compound  system  functional  remark  ⁷⁵As nuclear quadrupole coupling constant [MHz]  ∫(ρ↑ − ρ↓) dV over the atom's Voronoi cell [electrons]
GaAs (gallium(III) arsenide)  C–vacancy defect pair (C(As)–Vac(As)), charge -1, spin 1/2, about C1 symmetry, nucleus: As with 4 Ga at 2.44 to 2.51 Å, 2.48 Å from the atom with the most spin  r2SCAN on HSE06 geometries  this charge is never the stable one  38.5  0.061